DFT results

Crystal & System & Theory & Remark & Result \\
\hline
amorphous SiO2 surface with 4.1 OH nm⁻² & etch step (*O)3Si(OH) + HCl(g) → (*O)2SiCl(OH) + *OH (HCl breaking the Si-O back bond), at one SiO₄ unit with initial-state Si–O distances of 1.59, 1.61, 1.64 and 1.65 Å, lateral cell area 1.45 nm² & ωB97M-V//r²SCAN+rVV10 with a CCSD(T) cluster correction & r2SCAN+rVV10 missed its lab check on barriers; one patch of a glass that a learned potential made; one site of one small amorphous model; the surface is metastable, as it has a lower form & activation barrier relative to the adsorbed state 1.33 eV; relative energy of the transition state, with the separated reactants as zero 0.94 eV; energy barrier for the back reaction 0.31 eV \\
otherwise H-terminated Si(001)-(2×1) & reaction SiH3Cl(g) → SiH3* + Cl* (dissociative adsorption; SiH3 goes to the Ge atom and Cl to the Si atom) at the two atoms of one dimer (bare Si and bare Ge), slab model with a 2.36 nm² lateral cell & HSE06-D3(BJ)//r²SCAN+rVV10 & r2SCAN+rVV10 missed its lab check on barriers & activation barrier relative to the adsorbed state 0.19 eV; ΔE‡ measured from the infinitely separated reactants -0.34 eV; activation energy for the back reaction 1.98 eV; effective energy barrier (largest climb from any state to any later state on the path) 0.19 eV \\
fluorinated wurtzite ZnO(10-10), with 11.9 F per nm² & ligand transfer F* + SOCl2 → Cl* + SOFCl, which hands Cl to a top Zn atom (originally bonded to 4 F and 1 O), 1.34 nm² cell & RPBE//r²SCAN+rVV10 & r2SCAN+rVV10 missed its lab check on barriers; the surface is metastable, as it has a lower form & activation barrier relative to the adsorbed state 0.98 eV; relative energy of the transition state, with the separated reactants as zero 1.67 eV; backward barrier from the adsorbed product state 0.24 eV \\
amorphous Al2O3 with 7.2 OH per nm² & reaction C2H3O2* + H* → AcOH at a full inhibitor layer of acetic acid (bound by AcOH + OH* → C2H3O2* + H2O; 5.4 per nm²), 1.11 nm² cell & rev-vdW-DF2//r²SCAN+rVV10 & r2SCAN+rVV10 missed its lab check on layers' densities and losses; an unconfirmed saddle; one patch of a glass that a learned potential made; the slab has a lower form & energy barrier 1.62 eV \\
AlN(0001) with 0.75 ML NH2 and 0.25 ML NH3 on the top-layer Al sites & etch step *Al + *NH2 + HCl(g) → *Al-Cl + NH3(g) (HCl turning NH2 into NH3), simulation box with 1.00 nm² in-plane area & RPBE//r²SCAN+rVV10 & not checked against measurements; a higher saddle may lie on the way; a lower path may exist; the polar slab has an unscreened field; the saddle covers only a later part of the step; the saddle may be that of another motion & E_a from the start of the path 1.14 eV; transition-state energy minus the sum of the isolated reactant energies 0.68 eV \\
clean 2×1 reconstruction of Si(001), using a four-dimer slab cell & reaction SiH3CH3(g) → SiH2CH3* + H* (dissociative adsorption) at the two atoms of one dimer (bare Si and bare Si), slab model with a 1.18 nm² lateral cell & HSE06-D3(BJ)//r²SCAN+rVV10 & r2SCAN+rVV10 missed its lab check on barriers & activation barrier relative to the adsorbed state 0.34 eV; ΔE‡ measured from the infinitely separated reactants -0.40 eV; activation energy for the back reaction 2.03 eV; effective energy barrier (largest climb from any state to any later state on the path) 0.34 eV \\
Br-covered NiAl(110) (1.1 Br/nm² on the terrace) & etch step *Al + *Br → AlBr(g) (the Al is an adatom, and takes Br from the terrace), periodic surface cell, 0.92 nm² in area & rev-vdW-DF2//r²SCAN+rVV10 & not checked against measurements; a higher saddle may lie on the way & reaction barrier 0.05 eV; backward barrier from the adsorbed product state 0.97 eV; overall barrier height with desorption, max(E_j − E_i) for state j after state i 2.33 eV \\
clean TiC(100) & reaction MoO2Cl2 → MoO2Cl* + Cl*, 1.21 nm² of surface per supercell & RPBE//r²SCAN+rVV10 & r2SCAN+rVV10 missed its lab check on barriers; the saddle may be that of another motion & activation energy from the adsorbed state 0.79 eV; transition-state level, with the zero of energy at the separated reactants -0.65 eV \\
otherwise hydrogen-terminated GaN(0001) surface with one substitutional scandium atom on the nearest same-sublattice top-layer site not bonded to the reaction site & reaction NH3(g) + CH3* → NH2* + CH4(g) (exchange with a surface group; the molecule's H atom bonds to the surface group's C atom, and the rest of the molecule stays on the surface) at a surface Ga atom, H coverage of 3/4 monolayer, adjacent Ga-H group, surface supercell of 1.05 nm² & r²SCAN+rVV10 & not checked against measurements; the barrier may be largely the molecule's release from another site; the surface rearranged as it relaxed & activation barrier relative to the adsorbed state 1.62 eV; ΔE‡ measured from the infinitely separated reactants 0.55 eV; backward barrier from the adsorbed products 0.21 eV \\
clean TiN(100) & reaction Si2H6 → SiH3* + SiH3* (dissociative adsorption), slab model with a 1.16 nm² lateral cell & r²SCAN+rVV10 & this method missed its lab check on barriers & activation barrier relative to the adsorbed state 0.30 eV; ΔE‡ measured from the infinitely separated reactants -0.73 eV; activation energy for the back reaction 0.25 eV; effective energy barrier (largest climb from any state to any later state on the path) 0.30 eV \\
otherwise H-covered 4H-SiC(0001) & reaction C2H2(g) → C2H2* (addition to dangling bonds; one C atom bonds to the bare site) at a bare Si atom, a neighbouring Si bears H, 0.98 nm² cell & ωB97M-V//r²SCAN+rVV10 with a CCSD(T) cluster correction & r2SCAN+rVV10 missed its lab check on barriers & activation barrier relative to the adsorbed state 0.15 eV; ΔE‡ measured from the infinitely separated reactants -0.03 eV; activation energy for the back reaction 1.16 eV; effective energy barrier (largest climb from any state to any later state on the path) 0.15 eV \\
bare W(110) surface & reaction ethanedithiol → C2H5S2* + H* (by S-H scission; ethanedithiol = 1,2-ethanedithiol), 1.13 nm² of surface per supercell & optB88-vdW//r²SCAN+rVV10 & r2SCAN+rVV10 missed its lab check on barriers & activation energy from the adsorbed state 0.31 eV; transition-state level, with the zero of energy at the separated reactants -2.23 eV \\